Calculations on the neutral Kr interstitial in La<sub>2</sub>Pd<sub>6</sub>BSn [C2/m] (calculated in a cell of 30 atoms) with MVS yield a density of states within about 0.4 eV of the Fermi level of 0.433 states/eV per atom.
With PBEsol, we obtain for neutral interstitial Na in NaBa<sub>3</sub>Ru<sub>2</sub>O<sub>9</sub> [P-3m1] (calculated in a cell of 30 atoms) a density of states within about 0.4 eV of the Fermi level of 0.561 states/eV per atom.
Calculations on Sr replacing Ca in BaCaAg<sub>2</sub>Zn<sub>2</sub> [C2/m] (substituted fraction x = 1/4) with vdW-DF3-opt2 yield a density of states within about 0.4 eV of the Fermi level of 0.673 states/eV per atom.
With r2SCAN+rVV10, we obtain for Au replacing Cu (next to 3 Co and 9 Cu) in CoCu [R-3m] (Au doping level: 6.25%) a density of states within about 0.4 eV of the Fermi level of 0.576 states/eV per atom, a spin polarisation near the Fermi level of -53.24 %, a net spin moment of the cell of 29.3 μB and a largest spin moment on one atom of 1.935 μB.
With vdW-DF-cx, we obtain for Bi replacing Pd (4-fold site) in Co<sub>3</sub>Pd<sub>2</sub>CuSe<sub>8</sub> [R3m] (substituted fraction x = 1/4) a density of states within about 0.4 eV of the Fermi level of 0.560 states/eV per atom.
Calculations on AgAuIn<sub>2</sub>Sn<sub>2</sub> [P-4m2] with PBEsol (remark: doubtful) yield a density of states within about 0.4 eV of the Fermi level of 0.355 states/eV per atom.
Calculations on ScPt<sub>2</sub>Si<sub>2</sub> [P4/nmm] with r2SCAN+rVV10 yield a density of states within about 0.4 eV of the Fermi level of 0.429 states/eV per atom.
Calculations on neutral antisite Ga on the Sc sublattice (next to 2 Au and 5 Ga) in Sc<sub>4</sub>AuGa<sub>3</sub> [Pmm2] (calculated in a cell of 32 atoms) with r²SCAN yield a density of states within about 0.4 eV of the Fermi level of 0.692 states/eV per atom.
With HISS, we obtain for Sc<sub>3</sub>CoCu<sub>2</sub> [P4/mmm] a density of states within about 0.4 eV of the Fermi level of 0.449 states/eV per atom, a spin polarisation near the Fermi level of 11.42 % and a largest spin moment on one atom of 1.545 μB.
Calculations on Ti<sub>2</sub>VRuO<sub>6</sub> [R3] with PBEsol yield a density of states within about 0.4 eV of the Fermi level of 0.614 states/eV per atom, a spin polarisation near the Fermi level of 61.49 % and a largest spin moment on one atom of 1.524 μB.
With HSE06, we obtain for Cr replacing Mn in Nb<sub>6</sub>MnAl [Pm-3] (substituted fraction x = 1/4) a density of states within about 0.4 eV of the Fermi level of 0.502 states/eV per atom.
With HSEsol, we obtain for a neutral Ca-on-Mg antisite in Ca2Mg6Y [P6/mmm] (27-atom cell) a density of states within about 0.4 eV of the Fermi level of 0.682 states/eV per atom.
With r²SCAN, we obtain for a neutral Ti-site vacancy (next to 4 Mo, 4 Pt and 6 Ti) in Ti<sub>3</sub>Mo<sub>2</sub>Pt [P4/mmm] (calculated in a cell of 24 atoms) a density of states within about 0.4 eV of the Fermi level of 1.016 states/eV per atom.
Calculations on a neutral O interstitial in VCr3 [P4/mmm] (32-atom cell) with HSE06 yield a density of states within about 0.4 eV of the Fermi level of 0.420 states/eV per atom.
With LDA, we obtain for Nb3ZnIn2 [P4/mmm] a density of states within about 0.4 eV of the Fermi level of 0.517 states/eV per atom.
With HSE06, we obtain for SrAg8Ga4 [P-1] a density of states within about 0.4 eV of the Fermi level of 0.261 states/eV per atom.
With optB88-vdW, we obtain for Ca<sub>3</sub>Mg<sub>3</sub>In<sub>8</sub> [C2/m] a density of states within about 0.4 eV of the Fermi level of 0.357 states/eV per atom.
Calculations on Ga<sub>2</sub>BP<sub>2</sub>Sb [F222] with PBEsol yield a density of states within about 0.4 eV of the Fermi level of 0.207 states/eV per atom.
Calculations on BaSrCaRuO<sub>6</sub> [F-43m] with HSE06 (remark: not the ground state) yield a density of states within about 0.4 eV of the Fermi level of 0.291 states/eV per atom, a spin polarisation near the Fermi level of 99.51 %, a highest zone-centre vibration of the computed cell of 817.2 cm⁻¹ and a largest spin moment on one atom of 1.288 μB.
Calculations on Zr replacing Nb (site 1 of 2) in TaNb<sub>2</sub>N<sub>3</sub> [P-3m1] (substituted fraction x = 1/16) with SG4 yield a density of states within about 0.4 eV of the Fermi level of 0.221 states/eV per atom.
Calculations on CoPtNi<sub>3</sub>Al<sub>5</sub> [P4mm] with PBEsol yield a density of states within about 0.4 eV of the Fermi level of 0.466 states/eV per atom.
Calculations on Rh replacing Pt (site 1 of 2) in VPt<sub>3</sub>S<sub>8</sub> [P-3m1] (substituted fraction x = 1/9) with r2SCAN+D3(BJ) yield a density of states within about 0.4 eV of the Fermi level of 0.337 states/eV per atom, a spin polarisation near the Fermi level of 52.60 %, a net spin moment of the cell of 3.371 μB and a largest spin moment on one atom of 1.373 μB.
With AM05, we obtain for CaPd<sub>4</sub>Ga<sub>6</sub> [P-6m2] a density of states within about 0.4 eV of the Fermi level of 0.353 states/eV per atom.
With r²SCAN, we obtain for the neutral H interstitial in D019 Mg<sub>3</sub>Y (calculated in a cell of 24 atoms) a density of states within about 0.4 eV of the Fermi level of 0.641 states/eV per atom.